Calculated properties

According to PBEsol on HSE06 geometries, Ga on the Mg site complexed with Li on the Mg site (Ga_Mg–Li_Mg) in rock-salt magnesium monoxide (charge -1, spin 1/2, about C2v symmetry, nucleus: Mg with 6 O at 2.05 to 2.11 Å, 4.23 Å from the atom with the most spin, mean of 2 alike) (remark: this charge is never the stable one; the isotropic part lacks core polarization) has a ²⁵Mg isotropic hyperfine coupling constant of -8.71 MHz and a ²⁵Mg axial hyperfine parameter b (A∥ = a + 2b) of -0.27 MHz.

At the DD-PBE0 on HSE06 geometries level, Mg on Hf's site next to Mg on Hf's site in HfO2 (Pca21) (charge -1, spin 1/2, about C1 symmetry, nucleus: Mg with 7 O at 1.95 to 2.35 Å, part of the defect, 2.06 Å from the atom with the most spin) (remark: this charge is never the stable one; the electron may be partly the host's own; the isotropic part lacks core polarization) shows a ²⁵Mg isotropic hyperfine coupling constant of 0.92 MHz and a ²⁵Mg axial hyperfine parameter b (A∥ = a + 2b) of -0.30 MHz.